Calculated properties

LDA on r²SCAN+rVV10 geometries run on isolated TiO2(101) slab of 6 cation layers cleaved from bulk anatase (I41/amd), 2×1 cell, bare, doped with 2 Dy for Ti and 1 O vacancy per 39 Å² cell, dopants in the second cation layer (remark: not checked against measurements) finished: solution energy (taking up bixbyite Dy2O3 and giving off rutile TiO2) = 0.958 eV per Dy, ΔE_vac(doped) − ΔE_vac(undoped) with ΔE_vac taken as dopant-side face minus far face = -0.41 eV